With HSE06 (VASP, unrelaxed, k points: 2), we obtain for C_Si at the a-Co0.50Si0.50/Si contact (sample 4, plane 1, site 3, neighbours: 3 Co, 2 Si) a segregation energy relative to the bulk of 0.69 eV.
Calculations on the gallium atom replacing silicon at film site 10, with 4 titanium and 3 silicon neighbours, in wide sample 10 of an amorphous Ti0.50Si0.50 contact to silicon with HSE06 with spin–orbit coupling yield a segregation energy relative to the bulk of -1.28 eV and an electron barrier height shift of -0.007 eV.
With r2SCAN (VASP, on a learned potential's structure, mesh: 2, repeats: 2x1x1), we obtain for K hopping along Si²⁺-O-Si⁴⁺ at a Si(001)/SiO2 interface, model A (across 15: Si-O-Si 142°) a formation energy referenced to the atom in crystalline Si of -6.21 eV.
Calculations on Na migration along Si²⁺-O-Si⁴⁺ at the Si(001)/SiO2 interface in the +1 charge state (model A, across site 15, Si-O-Si angle 142°) with HSE06 (VASP, on a learned potential's structure, mesh: 2) yield a reaction energy ΔE for the diffusion step of 1.06 eV.
Calculations on O2 on Pt(111) with 1/4 ML O* with r2SCAN (our DFT code, free layers: 2, k points: 12, layers: 4, spin orbit: False, vacuum ang: 18) yield an activation energy for O2 dissociation of 0.57 eV, an O2 dissociative chemisorption energy of -1.11 eV and a work function of the surface before the arrival of O2 of 5.86 eV.
Calculations on a Σ7 twist (111) grain boundary in Cu with its roomy atom taken out and S for its tight atom with LDA (CP2K, on a learned potential's structure) yield a specific grain boundary resistance of 0.373 fΩ m².
With r2SCAN (our DFT code, four layers), we obtain for oxygen on a monolayer of Pd on Ir(111) a ΔE_ads(O, θ = 1/4 ML) of -1.18 eV and an adsorption energy of oxygen on increasing the coverage from 1/4 to 1/2 ML of -0.49 eV.
Calculations on the P-on-Si defect in atomic layer 4 (site 6, next to 4 Si atoms) of the Si/amorphous Ti0.50Si0.50 junction, wide sample 5 with r²SCAN yield a V_doped − V_undoped of -2.28 Å3, a residual energy E_res after removing the dopant of 0.0034 eV and a magnitude of the volume change remaining once the dopant is removed of 0.25 Å3.
Calculations on the Si hop via Si0–Si2+–O at the (001) Si/SiO2 interface (model B, strain ε = +1.4%, entry 46, d_Si–Si = 2.34 Å, θ_Si–O–Si = 150°) with HSE yield a formation energy referenced to the atom in crystalline Si of 4.55 eV, a reaction energy ΔE for the diffusion step of -0.860 eV and a hopping barrier of 0.36 eV.
With LDA (VASP, on a learned potential's structure, mesh ang: 32), we obtain for the Ru(10-11) GB with Cl_i at site 2 a mean segregation energy ΔE_seg per point defect of -1.19 eV and a grain boundary energy of -0.82 J/m2.
With HSE06 with spin–orbit coupling, we obtain for sample 12 of Si0.5Ge0.5 contacted by amorphous Ti0.50(Si,Ge)0.50 with the Si atom at site 2 of plane 2 (adjacent to 2 Ge and 2 Si) replaced by As a segregation energy relative to the bulk of -0.82 eV and an electron barrier height shift of -0.661 eV.
With HSE06 (VASP), we obtain for O adsorbed on monolayer Ta on Nb(110) an incremental adsorption energy of O from 1/2 to 1 ML coverage of -3.92 eV.
Calculations on the insertion reaction of AlF with the H3Si–SiH2OH σ bond with CCSD(T) (PySCF, basis: cc-pV(T+d)Z) yield a product energy relative to separated reactants of -45.61 kJ mol⁻¹.
With r²SCAN, we obtain for a Σ11(332) grain boundary in Mo with substitutional O at the loose site a mean segregation energy ΔE_seg per point defect of -0.754 eV, a grain boundary energy of 1.42 J/m2, an excess free volume of 0.979 Å and a specific grain boundary resistance of 0.944 fΩ m².
With r²SCAN, we obtain for Al_Si at the a-Ti0.50Si0.50/Si contact (sample 14, plane 2, site 3, neighbours: 2 Ti, 4 Si) a V_doped − V_undoped of 0.0603 Å3, a residual energy E_res after removing the dopant of 5e-05 eV and a magnitude of the volume change remaining once the dopant is removed of 0.035 Å3.
With r²SCAN, we obtain for Se_Si in layer 1 of the a-Ti0.50(Si,Ge)0.50/Si0.5Ge0.5 contact (wide sample 3, site 3, coordination: 2 Ti, 2 Ge, 1 Si) a V_doped − V_undoped of 7.66 Å3, a residual energy E_res after removing the dopant of -4e-05 eV and a magnitude of the volume change remaining once the dopant is removed of 0.076 Å3.